First-principles data

According to LDA, WPt5 (Amm2) (remark: doubtful: it includes the strain energy of another functional's geometry) has a ΔE$_{f}$ of -0.1 eV per atom.

At the LDA level, hexagonal Hf$_{2}$CSe (P6$_{3}$/mmc, hexagonal) shows a ΔE$_{f}$ of -1.3 eV per atom.

According to r2SCAN, Y3IrCuNiAl3 (P-62m) has a ΔE$_{f}$ of -0.7 eV per atom.

According to r2SCAN, trigonal CdMg$_{7}$S$_{6}$Se$_{2}$ (P3m1, trigonal) has a ΔE$_{f}$ of -1.5 eV per atom.

At the BEEF-vdW level, PtPd2Te3Se3 (P3m1) (remark: doubtful: it includes the strain energy of another functional's geometry) shows a ΔE$_{f}$ of -0.3 eV per atom.

According to HSE06, tetragonal K$_{5}$PtCuO$_{2}$ (P4/mmm, tetragonal) (remark: doubtful: it includes the strain energy of another functional's geometry) has a ΔE$_{f}$ of -0.6 eV per atom.

At the r2SCAN level, orthorhombic InAl$_{3}$SbAs$_{3}$ (Pmm2, orthorhombic) shows a ΔE$_{f}$ of -0.5 eV per atom.

At the r2SCAN level, Pb7In3O2 (Cmmm) shows a ΔE$_{f}$ of -0.3 eV per atom.

According to r2SCAN+rVV10, tetragonal Rh$_{4}$CoAl$_{5}$ (P4/mmm, tetragonal) has a ΔE$_{f}$ of -1.0 eV per atom.

According to r2SCAN, cubic Li$_{3}$CdIr$_{4}$Rh$_{4}$Al$_{4}$ (P$\bar{4}$3m, cubic) has a ΔE$_{f}$ of -0.6 eV per atom.

According to PBEsol, Hg2Cd2S2TeSe (P4/mmm) has a ΔE$_{f}$ of -0.2 eV per atom.

According to r2SCAN+SOC, orthorhombic Lu$_{2}$Rh$_{5}$B$_{4}$ (Fmmm, orthorhombic) has a ΔE$_{f}$ of -0.8 eV per atom.